Simulation summary

Within RPBE//r2SCAN+rVV10, the reaction O-Ta(NMe2)4* + H2O → O-Ta(NMe2)3(OH)* + HNMe2 (co-reactant's ligand exchange; following O-H* + Ta(NMe2)5 → O-Ta(NMe2)4* + HNMe2; the grafted Ta is bonded to one O of the surface) on α-cristobalite SiO2(101) surface with a single-silanol density of 4.9 nm⁻² (cell cross-section 1.63 nm² parallel to the surface) (remark: r2SCAN+rVV10 missed its lab check on barriers) is found to have a forward reaction barrier from the adsorbed state of 0.62 eV, a transition state energy with respect to the isolated reactants of 0.28 eV, an E_b,rev referenced to the adsorbed products of 1.17 eV and an effective energy barrier including the desorption step (largest climb from any state to any later state) of 0.62 eV.

The reaction H* + H* → H2(g) (recombinative desorption) at two bonded surface atoms (Si-H and Si-H) on Si(110)-H surface (cell cross-section 1.25 nm² parallel to the surface) was studied in RPBE//r2SCAN+rVV10 (remark: r2SCAN+rVV10 missed its lab check on barriers), where its E_a equals 2.72 eV and its E_b,rev referenced to the adsorbed products equals 0.81 eV.